{"compound": "In4Se3S", "space_group": "P3m1", "method": "PET-MAD-S 1.6+D3(BJ) (machine-learned potential)", "volume [A^3/atom]": 29}